According to GGA-PBEsol, GeSi2N4 (space group Pm) (-1% (100) biaxial strain) has an electron effective mass of 0.41 m_e.